Simulation summary

The gallium–gallium complex (Ga$_\text{Si}$–Ga$_\text{Si}$) in 4H-SiC (4H polytype, charge -1, spin 1/2, on the hexagonal site of Si and the hexagonal site of Si, about Cs symmetry, nucleus: Si with 4 C at 1.85 to 1.90 Å, 3.56 Å from the atom with the most spin, mean of 2 alike) was studied in DD-PBE0 on HSE06 geometries, where its N↑ − N↓ in the atom's Voronoi cell equals -0.001 electrons.
Within DD-PBE0 on HSE06 geometries, the titanium–zirconium complex (Ti$_\text{Hf}$–Zr$_\text{Hf}$) in monoclinic HfO$_{2}$ (#14) (charge -2, spin 1, about C1 symmetry, nucleus: Hf with 7 O at 2.05 to 2.27 Å, 3.39 Å from the atom with the most spin) is found to have a N↑ − N↓ in the atom's Voronoi cell of 0.011 electrons.